Simulation summary

KNaCdTe2 in I-4m2 by r²SCAN+rVV10 => hole mass (in the ab plane) 3.4 m_e, hole mass (along c) 0.21 m_e
CaLaMnCrO₆ in No. 7 by r²SCAN+U => nearest neighbours (Mn–O) 1.90 Å, nearest neighbours (Cr–O) 1.97 Å, nearest neighbours (Ca–O) 2.37 Å, nearest neighbours (La–O) 2.41 Å
Ti₄MoC₄ in No. 87 by r²SCAN => permittivity at 633 nm (ε1) 3.7, permittivity at 633 nm (ε2) 17
Mg₃AgGa₄ in No. 71 by r²SCAN => mean Bader basin volume (Mg) 7.0 Å³, mean Bader basin volume (Ag) 23.1 Å³, mean Bader basin volume (Ga) 26.6 Å³
yttrium scandate in No. 148 by r²SCAN => field gradient Vzz (O) -0.91 ×10²¹ V/m², field gradient's asymmetry (O) 0.69, quadrupole coupling size (O) 0.560 MHz, highest NQR line (O) 0.156 MHz
Sb₂PoSe₂ in No. 160 by r²SCAN+rVV10 => mean electron mass 0.23 m_e
ScFeC₂ in No. 129 by r²SCAN => interband ε2 (3 eV) 12, interband ε2 (5 eV) 7.0
YSc₃Pt₂ in No. 26 by r²SCAN => elastic constant (C11) 137 GPa, elastic constant (C12) 87.0 GPa, elastic constant (C13) 65.4 GPa, elastic constant (C22) 135 GPa, elastic constant (C23) 72.1 GPa, elastic constant (C33) 125 GPa
Ti₂Mo in No. 62 by r²SCAN => interband ε2 (0.5 eV) 76, interband ε2 (0.75 eV) 69, interband ε2 (1 eV) 46, interband ε2 (1.25 eV) 40, interband ε2 (1.5 eV) 40, interband ε2 (2 eV) 29
K₂NaSnCl₅ in No. 36 by r²SCAN+rVV10 => calculated band gap 2.71 eV
LaAm₄N₅ in No. 87 by HSE => calculated band gap 0.00 eV
La₂AgIrO₆ in No. 148 by r²SCAN => largest spin moment within a sphere 0.80 μB
AgPSe₂ in No. 19 by r²SCAN+rVV10 => volume 25.5 Å³/atom
β-GeS2 in P21/c by r²SCAN+rVV10 shifted to the HSE06 gap => refractive index at 589 nm (nearly perpendicular to the ab plane) 2.26, refractive index at 589 nm (at 9° from a) 2.32, refractive index at 589 nm (along b) 2.39; vs expt.: GeS2 (amorphous): refractive index 2.2 (at 589 nm)
Ni₂Mn₃W(PO₄)₆ in No. 1 by r²SCAN+U shifted to the HSE06 gap => calculated onset above band gap 0.05 eV, onset of direct absorption at 10 per μm 2.47 eV, direct absorption at 589 nm 0.87 per μm, efficiency of an ideal solar cell 0.5 μm thick by direct absorption 25.9 %
TlPmGeS4 in P21/m by r²SCAN+rVV10 => hole mass (along b) 0.47 m_e, hole mass (at 13° from a) 2.7 m_e, hole mass (at 13° from the normal to the ab plane) 3.5 m_e